Computed values

When the (10-10) facet of w-aluminum nitride (d_slab = 16.3 Å) is calculated with r2SCAN meta-GGA (remark: doubtful: it includes the strain energy of another functional's geometry), the specific surface energy is 2.38 J m⁻². We ran MACE-MPA-0 (machine-learned potential) on the (11-20) surface of AgGaO2 [P3m1] (9.6 Å film) (remark: doubtful: the cells may differ in a second way, such as a distortion that only some of them made, so their differences needn't come from the stated change) and found that its specific surface energy is 0.01 J m⁻². We ran r2SCAN meta-GGA on the (010) surface of CoNiGeSi [Pmn21] (5.3 Å film) and found that its specific surface energy is 2.25 J m⁻². When the (010) facet of monoclinic Sc2AlN3 [C2/c, no. 15] (d_slab = 13.9 Å) is calculated with RPBE (remark: doubtful: it includes the strain energy of another functional's geometry), the specific surface energy is 2.41 J m⁻². When the (11-20) surface of ZrVC2 [R-3m] (9.3 Å film) is calculated with DFT (PBEsol), the specific surface energy is 3.06 J m⁻². When the (110) surface of Fe2RhCo [Fm-3m] (8.2 Å film) is calculated with MACE-MPA-0 (machine-learned potential), the specific surface energy is 2.12 J m⁻². We ran DFT (PBEsol) on the (111) facet of cubic YSn3 (d_slab = 8.1 Å) and found that its specific surface energy is 0.54 J m⁻². We ran optB88-vdW on the (001) facet of tetragonal ScAg2 [I4/mmm, no. 139] (d_slab = 4.5 Å) and found that its specific surface energy is 1.36 J m⁻². When the (0001) facet of alpha-gallium(III) oxide [R-3c, no. 167] (d_slab = 6.8 Å) is calculated with PET-MAD-S 1.6 (machine-learned potential), the specific surface energy is 1.14 J m⁻². When the (11-20) facet of trigonal In2AlSb2As [P3m1, no. 156] (d_slab = 11.1 Å) is calculated with SevenNet-0 (machine-learned potential), the specific surface energy is 0.37 J m⁻². When the (110) facet of monoclinic LiAsSe2 [C2/m, no. 12] (d_slab = 10.8 Å) is calculated with DFT (PBEsol), the specific surface energy is 0.17 J m⁻². When the (010) facet of orthorhombic Si2P2O [Cmc21, no. 36] (d_slab = 9.5 Å) is calculated with DFT (PBE), the specific surface energy is 0.72 J m⁻². We ran DFT (PBEsol) on the (11-20) facet of rhombohedral In3Ga2As3Sb2 [R3m, no. 160] (d_slab = 4.3 Å) and found that its specific surface energy is 0.41 J m⁻². We ran DFT (PBEsol) on the (11-20) facet of rhombohedral Ca2NI [R-3m, no. 166] (d_slab = 3.8 Å) and found that its specific surface energy is 0.44 J m⁻². We ran BLYP on the (001) surface of B20 MnSi [P213] (8.9 Å film) (remark: doubtful: it includes the strain energy of another functional's geometry) and found that its specific surface energy is 1.40 J m⁻². We ran DFT (PBE) on the (100) facet of orthorhombic WMoSi4 [Cmmm, no. 65] (d_slab = 6.7 Å) (remark: doubtful: it includes the strain energy of another functional's geometry) and found that its specific surface energy is 2.23 J m⁻². We ran PET-MAD-S 1.6 (machine-learned potential) on the (010) facet of monoclinic TaWC2 [C2/m, no. 12] (d_slab = 7.8 Å) and found that its specific surface energy is 2.99 J m⁻². We ran r2SCAN meta-GGA on the (010) facet of orthorhombic TaNb3O8 [Cmmm, no. 65] (d_slab = 7.0 Å) and found that its specific surface energy is 1.10 J m⁻². We ran DFT-LDA on the (11-20) facet of hexagonal LuAuGe [P63mc, no. 186] (d_slab = 4.3 Å) and found that its specific surface energy is 1.50 J m⁻². We ran PET-OMat-S (machine-learned potential) on the (11-20) surface of θ-TaN [P-6m2] (10.3 Å film) and found that its specific surface energy is 2.58 J m⁻². When the (0001) surface of Mn3Ir [P63/mmc] (8.0 Å film) is calculated with CHGNet 0.3.0 (machine-learned potential), the specific surface energy is 1.31 J m⁻². When the (10-10) facet of trigonal CsInI2 [P-3m1, no. 164] (d_slab = 9.0 Å) is calculated with DFT (PBEsol) (remark: doubtful: it includes the strain energy of another functional's geometry), the specific surface energy is 0.08 J m⁻². When the (010) surface of monoclinic HfO2 [P21/c] (7.8 Å film) is calculated with SevenNet-l3i5 (machine-learned potential), the specific surface energy is 2.20 J m⁻². We ran PBE+D3(BJ) on the (11-20) facet of trigonal Ga2AlBAs4 [P3m1, no. 156] (d_slab = 3.8 Å) (remark: doubtful: it includes the strain energy of another functional's geometry) and found that its specific surface energy is 0.59 J m⁻².